At the DFT-LDA level, Cs₂ZnF₅ (#123) ((001) in-plane biaxial strain of +2%, no out-of-plane cell relaxation) (remark: doubtful: the average over energy may be far from the value at the Fermi level itself, and can even change the other way) shows a density of states within about 0.2 eV of the Fermi level of 0.888 states/eV per atom.
According to GGA-PBEsol, Y₃Mg₂Al (#123) has an elastic constant C33 of 65.11 GPa, an elastic constant C44 of 55.34 GPa, a Drude plasma energy (mean over directions) of 2.770 eV, a Drude plasma energy (in the basal plane) of 2.804 eV, a Drude plasma energy (along c) of 2.701 eV and a resistivity times mean free path, ρλ (mean over directions) of 17.11 10⁻¹⁶ Ω m².
According to GGA-PBEsol, gallium orthoniobate (#13) has a lowest optical phonon at the zone centre (negative if imaginary) of 134.8 cm⁻¹, a mean electronic relative permittivity of 5.532, a mean lattice thermal conductivity at 300 K of 7.241 W/(m K), a mean lattice thermal conductivity at 300 K with a single isotope of each element of 7.257 W/(m K) and a long-wavelength refractive index (mean over directions) of 2.352.
According to SevenNet-0 (machine-learned potential), Ba₂MgSe₂I₂ (#139) has a volume of 35.7 Å³/atom.